Computed values

the (10-10) face of β-Si3N4, initially adsorbate-free, following HBr uptake of 3.0 molecules/nm² (cell area 1.32 nm²) was studied in r2SCAN+rVV10 (remark: a rebuilt layer, which a real surface needn't reach; from a provisional projection), where its average Br–Si ICOHP of added Br bonded to 1 Si equals -6.77 eV and its ⟨ICOBI⟩(Br–Si), added Br, CN_Si = 1 equals 0.88.